KCu₃O₂ (R3̄m, No. 166) was studied in PBEsol, where its lowest optical phonon at the zone centre (negative if imaginary) equals 71.29 cm⁻¹, its mean electronic relative permittivity equals 5.229 and its long-wavelength refractive index (mean over directions) equals 2.287.
Within PBE, Cu₃Al (P4/mmm, No. 123) (under uniaxial strain of -3% in the [001] direction) is found to have a lowest optical phonon at the zone centre (negative if imaginary) of 147.7 cm⁻¹.
Within PBEsol, MgAl₂ (P3̄m1, No. 164) is found to have a lowest optical phonon at the zone centre (negative if imaginary) of 127.7 cm⁻¹.
Within PBEsol, SrTaSbO6 (F-43m) is found to have a lowest optical phonon at the zone centre (negative if imaginary) of -83.18 cm⁻¹, a mean electronic relative permittivity of 4.457, a long-wavelength refractive index (mean over directions) of 2.111 and a birefringence (extraordinary less ordinary index) of 0.000.